Calculated properties

r2SCAN predicts that CuAu-type copper indium diselenide ((001) plane strained biaxially by +2%) has a calculated VBM–CBM gap of 0.0 eV. Experiment gives unstrained CuInSe2 (chalcopyrite, I-42d) a band gap of 1.04 eV (300 K).

MACE-MPA-0 (machine-learned potential) predicts that SnTeO4 (space group Pnma, no. 62) has a lowest zone-center optical phonon frequency (negative if imaginary) of -40.46 cm⁻¹.

PBE predicts that a two-dimensional (2D) nanosheet of ScGe2SbSe5 (remark: doubtful) has a conduction band minimum below the vacuum level of 4.2 eV.

HSE06@PBE gives InAlN2 (space group P3m1) (+4.5% biaxial strain in the (0001) plane) a calculated lowest direct bandgap of 1.786 eV. As measured, Al0.5In0.5N (alloy, wurtzite, P63mc) has an optical gap of 2.56 eV (film, sputtered on sapphire, degenerate n-type 10^20-10^21 cm-3, Burstein-Moss shifted).